Calculated properties

two-atom system of uncharged Na and Re in free space, lowest electronic state found, relative to the separated-atom limit by scalar-relativistic CCSD(T) (remark: not checked against measurements; lacks spin-orbit coupling, which matters here) → interaction energy (0.9 Å apart) 148.5 eV, interaction energy (1 Å apart) 96.85 eV, interaction energy (1.1 Å apart) 63.52 eV, interaction energy (1.2 Å apart) 42.20 eV, interaction energy (1.3 Å apart) 28.46 eV, interaction energy (1.4 Å apart) 19.14 eV
gaseous Sn(O2CH), name: (formato)tin by ωB97M-V//ωB97X-D3(BJ) → change in the cation's energy on relaxing from the neutral's geometry -0.11 eV
freestanding (001)-oriented Hf0.5Zr0.5O2 thin film 3 cation layers thick, cut from the ferroelectric orthorhombic Pca2_1 phase, polar axis c, Hf and Zr in alternate planes, 1×2 cell, with 1 × (O²⁻ added on the positive face and O²⁻ taken off on the negative face) per 53 Å² cell, faces named by its polarization as cut by one-shot HSE06 on r²SCAN+rVV10 orbitals and geometries (remark: not checked against measurements; the film left that phase as it relaxed, and what it became depends on the search; the k-mesh can miss a band edge) → ionisation energy (polarization's positive face) 8.61 eV, ionisation energy (polarization's negative face) 8.17 eV, electron affinity (polarization's positive face) 3.12 eV, electron affinity (polarization's negative face) 2.68 eV, computed band gap (counting any surface states) 5.49 eV
gaseous CH3CH(CH3)CH(CH3)CH3, at 10 Pa with 100 Pa N2 as the bath gas by unimolecular rate theory on ωB97M(2)//PBE0-D3(BJ) (remark: the same calculation in ωB97M-V missed its lab check on main-group rates; faster routes may be missing) → log10 of an upper bound on the total one-step unimolecular decomposition rate in s⁻¹ (100 °C) -29.0, log10 of an upper bound on the total one-step unimolecular decomposition rate in s⁻¹ (200 °C) -18.5, log10 of an upper bound on the total one-step unimolecular decomposition rate in s⁻¹ (300 °C) -11.6, log10 of an upper bound on the total one-step unimolecular decomposition rate in s⁻¹ (400 °C) -6.8, temperature at which an upper bound on the total one-step unimolecular decomposition rate reaches 0.01 s⁻¹ 545 °C
OH-terminated amorphous HfO2 (6.7 OH nm⁻²), reaction C6H15OSi* + H* → C6H16OSi at a full inhibitor layer of butyl(dimethylamino)dimethylsilane (bound by SiMe2(nBu)(NMe2) + H* → SiC6H15* + C2H7N; 2.5 per nm²), A = 1.19 nm² per cell by optB88-vdW//r²SCAN+rVV10 (remark: r2SCAN+rVV10 missed its lab check on layers' densities and losses; one patch of a glass that a learned potential made; other bonds change too) → reaction energy (to the separated products) 1.76 eV, desorption energy of the gaseous product 1.58 eV
polar orthorhombic (Pca21) HfO2 with Mg on 3.12% of the cation sites and compensating vacancies on 1.56% of the O sites, (001) film at +1% biaxial strain, one quasi-random Hf31MgO63 cell, uniform polarization reversal with the polar and spacer layers swapping roles by HSE06 on r²SCAN+rVV10 geometries → computed band gap (at the transition state) 5.19 eV
zinc-blende aluminum monophosphide, In atom occupying an Al lattice site (InAl), Δμi = 0 for all elements, relative to the elemental phases by HSE06 (remark: not checked against measurements) → formation energy with Fermi level in mid gap 0.92 eV, most stable charge with Fermi level in mid gap 0.00 e, formation energy with Fermi level at valence band top (charge 0) 0.92 eV
S at the fcc Cu Σ9 (114)[1-10] symmetric tilt GB, A = 1.08 nm² per solute by RPBE (remark: the same calculation in r2SCAN missed its lab check) → segregation energy from a substitutional site in bulk Cu (negative if bound) (most stable site) -0.41 eV